La3Zn8Ga3 [C2/m] was studied in DFT (r2SCAN), where its reflectance at a wavelength of 450 nm equals 61 %, its reflectance at a wavelength of 550 nm equals 63 %, its reflectance at a wavelength of 633 nm equals 64 % and its reflectance at a wavelength of 650 nm equals 64 %.